First-principles data

| compound | case | functional | remark | surface stress along the cell's 6.76 Å edge (positive if tensile) [N/m] | surface stress perpendicular to the cell's 6.76 Å edge (positive if tensile) [N/m] | magnitude of the shear surface stress along the cell's 6.76 Å edge [N/m] |
|---|---|---|---|---|---|---|
| isolated slab with 5 metal-atom layers built from bulk P21/c ZrO2 in the (-111) orientation | 3 HCl adsorbed on each surface per 44 Å² cell | r2SCAN+rVV10 | not checked against measurements | -2.63 | -2.67 | 0.43 |